BaTiO3 (P4mm), cleavage on the (110) plane, tetragonal perovskite structure, a cut that shares one atomic plane's atoms between the two sides, with O outermost on both sides by r²SCAN (remark: in r2SCAN the structure is unstable, or nearly so, even before it's strained; this cut was chosen for its relaxed work, and a flat one may break fewer bonds) → rigid decohesion energy at an opening of 0.15 Å 0.131 J m-2, rigid decohesion energy at an opening of 0.3 Å 0.443 J m-2, rigid decohesion energy at an opening of 0.45 Å 0.845 J m-2, rigid decohesion energy at an opening of 0.55 Å 1.132 J m-2, rigid decohesion energy at an opening of 0.6 Å 1.277 J m-2, rigid decohesion energy at an opening of 0.8 Å 1.837 J m-2
bare Co(0001), surface Co atom (bonded to 9 Co, and to Si and Br of the adsorbate; 0.2 Å above the adsorbate-free surface's top heavy atom) beside reacted SiBr4 (split into BrSi (on Co) and 3 × Br (on Co)), coverage 1.19 per nm² by r2SCAN on r2SCAN+rVV10 geometries (remark: other products may be lower) → ground-state Bader charge of Co 0.12 e, QTAIM charge of Co in the presence of the core hole, including the hole's charge 0.00 e, Co local magnetic moment (spin part, ground state) 1.81 μ_B, local spin moment of Co in the presence of the core hole 0.42 μ_B